IGZO (space group No. 10), Vac_Ga, Ga and Zn ordered in rows, charge 0, spin 1/2, about C1 symmetry, nucleus: In with 6 O at 2.15 to 2.22 Å, 3.88 Å from the atom with the most spin | PBEsol on HSE06 geometries (remark: the state is in doubt; the isotropic part lacks core polarization) | ¹¹⁵In isotropic hyperfine constant -3.20 MHz | anisotropic ¹¹⁵In hyperfine interaction constant b (A∥ = a + 2b) 0.43 MHz
c-indium oxide, Cr_In, charge +1, spin 1, on the In site with 6 O at a mean 2.19 Å, about C2 symmetry, nucleus: In with 6 O at 2.11 to 2.26 Å, 3.83 Å from the atom with the most spin, mean of 2 alike | DD-PBE0 on HSE06 geometries (remark: the isotropic part lacks core polarization) | ¹¹⁵In isotropic hyperfine constant 14.2 MHz | anisotropic ¹¹⁵In hyperfine interaction constant b (A∥ = a + 2b) -0.51 MHz